A substitutional Ca impurity at the Dy site (Ca_Dy) in TlDyS2 (R-3m, No. 166) was studied in derived from HSE06 and from a hydrogen-like model (on r2SCAN+rVV10's band mass) (remark: 4f levels left out), where its energy separation between the dopant's acceptor level and the closer band edge equals 0.01 eV.
Sb on Te's site in HgBeTe2 (I-42d) was studied in derived from HSE06, and from the study of a defect (r2SCAN+rVV10, against HSE06's band edges), where its energy separation between the dopant's acceptor level and the closer band edge equals 0.13 eV.
Na on Sr's site in Sr3Ge2Se7 (P21/c) was studied in derived from HSE06, and from the study of a defect (r2SCAN+rVV10, against HSE06's band edges, with one trapped carrier's self-interaction removed), where its energy separation between the dopant's acceptor level and the closer band edge equals 0.62 eV.
Within derived from HSE06, and from the study of a defect (r2SCAN, against HSE06's band edges), a substitutional B impurity at the Si site (B_Si) in MgZnSi2As4 (I-4, No. 82) is found to have an energy separation between the dopant's acceptor level and the closer band edge of 0.04 eV.
Within derived from HSE06, and from the study of a defect (r2SCAN, against HSE06's band edges, with one trapped carrier's self-interaction removed), Li on Zn's site in Zn3BeO4 (I-42m) is found to have an energy separation between the dopant's acceptor level and the closer band edge of 0.76 eV.